Calculated properties

An arsenic interstitial (As_i) in 3C-GaP was studied in DFT (r2SCAN) (remark: the spin is unsure; a lower state may be missing; the guest may have taken a host atom's site), where its m_loc(As), q = 0, PAW-sphere projection equals 0.02 Bohr magnetons.